gold(I) chloride (Cmme, no. 67) by TASK -> calculated band gap E<sub>g</sub> 2.13 eV
strontium lead copper oxide SrPbCu<sub>4</sub>O<sub>4</sub> (I-4m2, no. 119) by PBEsol -> E<sub>form</sub> -1.02 eV atom⁻¹
ZnHfN2 (I-42d), +1.6% biaxial strain in the (001) plane by r2SCAN -> lowest zone-center optical phonon frequency (negative if imaginary) 141.6 cm⁻¹, average electronic part of the relative permittivity 6.239, mean long-wavelength refractive index 2.498, refractive index difference n<sub>e</sub> − n<sub>o</sub> 0.022
BeCd2ZnS4 (R3m), +1.2% uniaxial strain along [11-20] by HSE06 -> calculated band gap E<sub>g</sub> 2.59 eV